1. hydroxylated monoclinic HfO2(-111), with 2.3 terminal OH and 2.3 bridging OH per nm², reaction O-H* + O-InMe2* → (O)2InMe* + CH4 (later ligand exchange; following O-H* + InMe3 → O-InMe2* + CH4; the grafted In is bonded to one O and one OH of the surface), 1.31 nm² cell: HSE06-D3(BJ)//r2SCAN+rVV10 calculated thin-slab band gap with surface states for the starting surface 5.43 eV, E_HOMO − E_vac of the slab before the reaction step -7.00 eV, vacuum-referenced LUMO level of the slab prior to the reaction -1.57 eV, calculated electronic gap of the thin slab model with its surface states in the TS structure 4.98 eV, calculated thin-slab band gap with surface states for the product surface after any gaseous product has desorbed 5.27 eV, highest occupied level of the slab relative to the vacuum level after the reaction and removal of any gaseous product -6.90 eV
2. Zn at the Σ9 (111)/(-1-15)[1-10] asymmetric tilt grain boundary in fcc Cu, substituting on the most compressed Cu site, one solute atom per 1.00 nm²: r2SCAN (remark: this method missed its lab check) energy change on moving the solute from a substitutional site in bulk Cu to the segregation site 0.04 eV
3. TiN(001)/amorphous Al₂O₃/TiN(001) with an excess of 5.2 O atoms nm⁻², Ti atom (bonded to 6 N at 1.77 to 2.41 Å; bonded to the added N; in the electrode's outer plane) at N on O's site (1.9 Å into the amorphous Al2O3 from the electrode's outer plane) in a stack: PBEsol ΔSCF on r2SCAN geometries (remark: atoms' shifts narrowly missed their lab check; one small model of the interface; the stack has a lower, rebuilt form) Ti 2p BE shift vs. the same atom without the defect -0.51 eV, initial-state term of ΔEB(Ti 2p) relative to the same atom in the defect-free model -1.03 eV, final-state component of the Ti 2p CLS vs. the same atom in the defect-free cell 0.52 eV
4. HfO2/SiO2 on Si0.75Ge0.25(001) strained to Si, O atom (bonded to 1 Si at 1.62 Å and 1 Al at 1.69 Å with an angle of 133°; bonded to the added Al; 0.1 Å into the amorphous SiO2 from the Si0.75Ge0.25/SiO2 interface at the channel's lower face) at a Si dangling bond (backed by two Ge and one O) with Al in place of the Si (charge 0; 0.7 Å into the Si0.75Ge0.25 from the Si0.75Ge0.25/SiO2 interface at the channel's lower face) in a stack: HSE06 ΔSCF (remark: atoms' shifts narrowly missed their lab check; one small model of the interface; the alloy is an ordered stand-in) O 1s CLS vs. the average BE in the interior of the defect-free a-SiO₂ layer atop the channel -1.79 eV
5. C vacancy near the SiO₂/4H-SiC interface on the polar faces (model 3), z = 0.7 Å on the 4H-SiC side of interface 2 (C-face (000-1) 4H-SiC against SiO₂), bonded to 4 Si atoms: HSE06 (remark: one site in one model; one charge is only metastable; the defect moves or rebonds away from this site; includes a wider rearrangement of the stack; this method missed its lab check; includes rebonding) mass-weighted atomic displacement on charge capture or emission, ΔQ (0/-2) 18.8 amu^½ Å
6. O-vacancy defect near the interface of an amorphous La₂O₃ film on amorphous SiO₂, within a-SiO₂, 4.4 Å beyond interface 1, first shell of 2 Si: TASK (remark: one site in one model; includes a wider rearrangement of the stack; not converged with the cell's size; an unsure charge correction; the same calculation in HSE06 missed its lab check) spacing of the (q/q−1) and (q+1/q) charge transition levels, U_eff = ε(q/q−1) − ε(q+1/q), at q = +1 0.13 eV
7. interstitial O near the interface of amorphous Al2O3 on amorphous InGaZnO4, 5.0 Å into the amorphous Al2O3 from interface 2, bonded to 1 O at charge +2, bonded to 3 Al at charge -2: HISS (remark: one site in one model; not converged with the cell's size; its depth differs with its charge; the same calculation in HSE06 missed its lab check) (+2/0) charge transition level above the VBM of amorphous InGaZnO₄ 1.33 eV
8. P21/c HfO₂ with 9.38% of the cations replaced by Ga and 9.38% by V, no applied stress, one SQS realization with cell contents Hf₂₆Ga₃V₃O₆₄: r2SCAN+rVV10 lattice parameter β of the monoclinic cell 98.0 degrees, volume/cation 33.79 Å3